Computed values

* HfO6Sn2Zr (R-3m): r²SCAN+rVV10 net magnetic moment μ 0.00 μ_B/atom
* AlCuLa (10-10) surface (P-62m): r²SCAN+rVV10 workfunction 2.71 eV